Simulation summary

| Formula | Space group | Functional | Remark | Calculated onset above band gap [eV] | Onset of direct absorption at 10 per μm [eV] | Direct absorption at 589 nm [per μm] | Efficiency of an ideal solar cell 0.5 μm thick by direct absorption [%] |
|---|---|---|---|---|---|---|---|
| Na2CeMgTe4 | P2/m | r2SCAN+rVV10 shifted to the HSE06 gap | - | 0.16 | 1.77 | 29 | 28.8 |
| ordered ZnTe0.5Se0.5 | P-4m2 | r2SCAN+rVV10 shifted to the HSE06 gap | - | 0.07 | 3.48 | 1.3 | 20.4 |
| KLiPaS3 | P2_1/m | r2SCAN+rVV10 shifted to the HSE06 gap | - | 0.05 | 2.33 | 0.00 | 17.2 |
| delafossite CuRhO2 | - | r2SCAN shifted to the HSE06 gap | - | 0.76 | 3.12 | 0.00 | 3.1 |
| FeP2O7 | Cc | r2SCAN+U shifted to the HSE06 gap | - | 0.04 | 2.26 | 0.00 | 18.2 |
| Cs2SrU3S8 | R3m | r2SCAN+rVV10 shifted to the HSE06 gap | - | 0.34 | 2.72 | 0.00 | 8.2 |
| AgFeBr4 | P-42c | r2SCAN+U+rVV10 shifted to the HSE06 gap | - | 0.14 | 2.74 | 0.00 | 9.0 |
| Cs2Ac2PaSe6 | C2/m | r2SCAN+rVV10 shifted to the HSE06 gap | - | 0.03 | 4.45 | 0.00 | 9.5 |
| K3Ba2TcO6 | C2/m | r2SCAN shifted to the HSE06 gap | - | 0.14 | 1.87 | 0.095 | 10.5 |
| Ag2CuPtO4 | P2/m | r2SCAN shifted to the HSE06 gap | - | 0.57 | 2.53 | 0.00 | 10.5 |
| Ag2Cr2TiSe6 | P-31m | r2SCAN shifted to the HSE06 gap | - | 0.33 | 1.45 | 38 | 22.9 |
| Tl3SmY2Se6 | C2/m | r2SCAN+rVV10 shifted to the HSE06 gap | 4f levels left out | 1.08 | 3.45 | 0.00 | 4.0 |